Within r2SCAN+D3(BJ), ScB7N8 (Cm) is found to have a ⟨d⟩ from the Sc site to its 3 NNs of 1.993 angstrom.